DFT results

Calculations on the reaction N-H* + RuCp2 → N-Ru(C5H5)* + CpH (RuCp2 = bis(cyclopentadienyl)ruthenium) at a full inhibitor layer of acetylacetone (enol) (bound by Hacac + NH2* → C5H7O2* + NH3; 3.4 per nm²) on a-Si3N4 with 4.3 NH2/nm² and 4.3 NH/nm² (1.16 nm² supercell) with rev-vdW-DF2//r²SCAN+rVV10 (remark: not checked against measurements; from a constrained structure, not a true saddle; its edge-sharing tetrahedra may be unusually reactive; one patch of a glass that a learned potential made; the slab has a lower form) yield a ΔE‡ relative to the separated reactants of 5.76 eV, a reaction barrier from the adsorbed state of 6.31 eV and a change in transition-state energy on inhibition, inhibited minus uninhibited, most favourable site on each surface of 4.03 eV.
Calculations on the reaction O-H* + CoCp2 → O-Co(C5H5)* + CpH (CoCp2 = bis(cyclopentadienyl)cobalt) at a full inhibitor layer of bis(dimethylamino)dimethylsilane (bound by SiMe2(NMe2)2 + H* → SiC4H12N* + C2H7N; 2.1 per nm²) on amorphous SiO2 with 4.1 OH per nm² (1.45 nm² cell) with optB88-vdW//r²SCAN+rVV10 (remark: not checked against measurements; one patch of a glass that a learned potential made; the slab has a lower form) yield a ΔE‡ relative to the separated reactants of 1.62 eV, a reaction barrier from the adsorbed state of 2.59 eV, a change in transition-state energy on inhibition, inhibited minus uninhibited, most favourable site on each surface of 1.88 eV, a ΔEr for forming the adsorbed products from the non-interacting reactants of 0.16 eV and a ΔE_rxn (separated reactants → separated products) of 0.97 eV.
Calculations on the reaction AcOH → OAc* + H* (by O-H scission; AcOH = acetic acid) on W(110) (clean surface) (1.13 nm² supercell) with optB88-vdW//r²SCAN+rVV10 (remark: r2SCAN+rVV10 missed its lab check on barriers) yield a ΔE‡ relative to the separated reactants of -0.97 eV.
With HSE06-D3(BJ)//r²SCAN+rVV10, we obtain for the reaction MoCl5 → MoCl4* + Cl* at a full inhibitor layer of ethanethiol (bound by EtSH + OH* → C2H5S* + H2O; 4.5 per nm²) on amorphous Al2O3 film surface with an areal OH density of 7.2/nm² (1.11 nm² supercell) (remark: not checked against measurements; from a constrained structure, not a true saddle; one patch of a glass that a learned potential made; the slab has a lower form) a ΔE‡ relative to the separated reactants of 0.82 eV, a reaction barrier from the adsorbed state of 2.13 eV and a change in transition-state energy on inhibition, inhibited minus uninhibited, most favourable site on each surface of 2.78 eV.
With r²SCAN+rVV10, we obtain for the reaction Ru(tmm)(CO)3 → Ru(tmm)(CO)2* + CO* (Ru(tmm)(CO)3 = tricarbonyl(trimethylenemethane)ruthenium) at a full inhibitor layer of HCOOH (bound by HCOOH → CHO2* + ½ H2; 7.6 per nm²), less one molecule per cell, on Ru(0001) (clean surface) (1.57 nm² supercell) (remark: not checked against measurements; the inhibitors move aside, over an unknown barrier; the top may be a constrained point on the way into the layer) a ΔE‡ relative to the separated reactants of -0.12 eV and a change in transition-state energy on inhibition, inhibited minus uninhibited, most favourable site on each surface of 3.82 eV.
Calculations on the reaction O-H* + Hf(NMe2)4 → O-Hf(NMe2)3* + HNMe2 (Hf(NMe2)4 = tetrakis(dimethylamido)hafnium) at a full inhibitor layer of acetylacetone (enol) (bound by Hacac + OH* → C5H7O2* + H2O; 3.3 per nm²) on amorphous HfO2 film surface with an areal OH density of 6.7/nm² (1.19 nm² supercell) with r²SCAN+rVV10 (remark: not checked against measurements; a surface atom is drawn up, over an unknown barrier; from a constrained structure, not a true saddle; one patch of a glass that a learned potential made; the top may be a constrained point on the way into the layer; the true top may be higher) yield a ΔE‡ relative to the separated reactants of 1.38 eV, a reaction barrier from the adsorbed state of 2.12 eV and a change in transition-state energy on inhibition, inhibited minus uninhibited, most favourable site on each surface of 3.44 eV.